Simulation summary

| compound | case | method | distance from the Zr solute to the nearest Si atom [Å] | distance from the Zr solute to the nearest Ti atom [Å] | Bader charge of the Zr solute [e] | Voronoi volume of the Zr solute [Å^3] |
|---|---|---|---|---|---|---|
| Zr-for-Ti substitution at the (113) twin interface in TiSi2 with the C54 structure | lowest-energy configuration, one solute atom per 0.72 nm² of boundary, a the shortest and c the longest lattice vector | DFT (r2SCAN) | 2.64 | 3.28 | 1.37 | 16.5 |